Calculations on N1 Sc2 Zn1 (#63) with r2SCAN meta-GGA yield a phonon-limited resistivity at 300 K along the best direction of 18.24 μΩ cm. Calculations on Mo1 P1 (#187) with DFT (PBEsol) yield a phonon-limited resistivity at 300 K along the best direction of 8.29 μΩ cm, a ratio of the highest to the lowest resistivity by direction of 1.37, a phonon-limited resistivity at 77 K by Ziman's formula of 0.88 μΩ cm, a rise of the phonon-limited resistivity with temperature at 300 K of 0.411 % per K, a Drude lifetime of the electrons at 300 K of 15.6 fs and a plasma energy in PBEsol of 5.56 eV.